formula & system & functional & remark & result \\
\hline
RuI adsorbed on Ru/Si-terminated CsCl-type RuSi(110) & - & RPBE//rev-vdW-DF2 & the same calculation in rev-vdW-DF2 missed its lab check & E$_{f}$ [reference phases: Ru(s), HI(g), H$_{2}$(g)] 0.21 eV \\
Al(acac) adsorbed on Ru(0001) & acac: acetylacetonate & r2SCAN+rVV10//rev-vdW-DF2 & the same calculation in rev-vdW-DF2 missed its lab check & ΔE$_{form}$ (ref. Al(s), CH$_{4}$(g), H$_{2}$O(g), H$_{2}$(g)) 2.15 eV \\
Ti(cyclo[CCHCHCHCH])Cp adsorbed on Si-terminated C49-TiSi2(021) (axes a < c < b) & - & RPBE//rev-vdW-DF2 & the same calculation in rev-vdW-DF2 missed its lab check & E$_{f}$ [reference phases: Ti(s), CH$_{4}$(g), H$_{2}$(g)] 10.96 eV \\
OH on Mo(110) with 1.7 preadsorbed (CH$_{3}$)$_{3}$CN per nm² & 1.75 nm² cell & optB88-vdW//rev-vdW-DF2 & the same calculation in rev-vdW-DF2 missed its lab check on clean surfaces & ΔE$_{f}$ [H$_{2}$O(g)/H$_{2}$(g) reference] -1.46 eV \\
Cl_O defect in a-In-Ga-O (In/Ga = 3/1) & at an O site originally bonded to Ga at 1.97 Å, In at 2.12 Å, In at 2.19 Å, In at 2.32 Å, Fermi level at the conduction band minimum, against ½Cl2 and ½O2 & DFT-HSE06 & a learned potential made the glass; not checked against measurements; one site in one model & formation energy in charge state +1 1.83 eV \\
Cp adsorbed on Ni/Si-terminated NiSi(111) precovered with 13.0 Si per nm² & 1.16 nm² cell & optB88-vdW//rev-vdW-DF2 & the same calculation in rev-vdW-DF2 missed its lab check on clean surfaces & ΔE$_{f}$ [CH$_{4}$(g)/H$_{2}$(g) reference] 5.13 eV; ΔΔE_ads vs. clean surface (positive = weaker binding) 0.81 eV \\
F interstitial in amorphous In-Ga-O (In:Ga = 2:1) & at a site where it rests at charge -1 as a fluoride ion, with F bonded to Ga at 2.11 Å, In at 2.16 Å, In at 2.22 Å, Fermi level at the conduction band minimum, against ½F2 & HISS & a learned potential made the glass; not checked against measurements; one site in one model & formation energy in charge state -1 -3.24 eV \\
interstitial O in amorphous In-Ga oxide (In:Ga = 1:5) & at a site where it rests at charge 0 as a peroxide ion, with O bonded to Ga at 1.88 Å, In at 2.13 Å, and O bonded to Ga at 1.96 Å, Ga at 1.98 Å, Fermi level at the conduction band minimum, against ½O2 & DD-PBE0 & a learned potential made the glass; not checked against measurements, and a related check on crystals missed; one site in one model & formation energy in charge state 0 0.95 eV; formation energy in charge state -2 -2.64 eV \\